DFT results

AgBr4Sb (C2/c); r2SCAN+rVV10; cell volume per atom 30.2 Å³ per atom
Sr2Cu2O5 (Pbam), dilute Hf solute; DFT-r2SCAN (remark: it replaces Sr); ΔH_soln (at solute saturation) 0.65 eV; ΔV -4.8 Å³ per solute atom